Calculated properties

| compound | system | theory | remark | result |
|---|---|---|---|---|
| hydrolysis of the Mo–O bond in the MoO3 cluster model MoO2(OH)-OMoO2OH by H2O in aqueous solution | hydrolysis in pure water, 2 additional explicit water molecules | ωB97M-V/C-PCM//B3LYP-D4 | this method missed its lab check; the metal has fewer neighbors than in many solids, so may react far more easily than its film; the metal may hold too few waters; ωB97M-V's barriers on metals are below measured ones; forms with a further bridge, which can be much lower, were left out | overall free-energy barrier ΔG‡ (25 °C, largest climb from the reactants or any earlier minimum) 39.5 kJ/mol; log10 of the Eyring rate constant per bond (s⁻¹) in pure water at 25 °C 5.9 |
| gaseous TiBr3 | name: titanium tribromide | binary-encounter-Bethe (BEB) theory on G0W0 levels//ωB97X-D3(BJ) | not checked against measurements | electron-impact ionisation rate coefficient for Maxwellian electrons at kT = 2 eV 4.7e-16 m³/s; electron-impact ionisation rate coefficient for Maxwellian electrons at kT = 3 eV 4.1e-15 m³/s; electron-impact ionisation rate coefficient for Maxwellian electrons at kT = 5 eV 2.7e-14 m³/s; electron-impact ionisation rate coefficient for Maxwellian electrons at kT = 10 eV 1.3e-13 m³/s |
| a-InGaZnO4 (cooling rate 270 K/ps) | O vacancy (charge 0) | r²SCAN | not checked against measurements; a learned potential made the glass; with the core hole its sign may differ; some sites may ionize in a larger cell; some sites aren't minima in HSE06; some sites include a lasting rearrangement of the glass | ΔBE(O 1s) (initial state, with defect minus without for the same atoms, mean over O at r ≤ 4 Å from the defect, 32-site average) 0.02 eV; initial-state chemical shift of the O 1s binding energy (average for neighbouring O atoms up to 4 Å from the defect, relative to their own defect-free values, lower end of the range over 32 sites) -0.35 eV; O 1s core-level shift ΔEB in the initial-state approximation, averaged over all O within 4 Å of the defect and referenced to those atoms without the defect (highest value among 32 sites) 0.28 eV; site-to-site 1σ variation in the initial-state O 1s CLS for 32 sites, each an average over O within 4 Å of the defect, relative to the same atoms without the defect 0.13 eV |
| cubic diamond (carbon) | complex formed by interstitial C and substitutional Al, charge -2, spin 1/2, about Cs symmetry, nucleus: C with 3 C at 1.40 to 1.43 Å and 1 Al at 1.80 Å, 1.4 Å from the atom with the most spin | r2SCAN on HSE06 geometries | in a test radical the isotropic part was over 25% off the all-electron value | ¹³C Fermi contact term a -27.8 MHz; axial component b of the carbon-13 hyperfine tensor (A∥ = a + 2b) -1.33 MHz |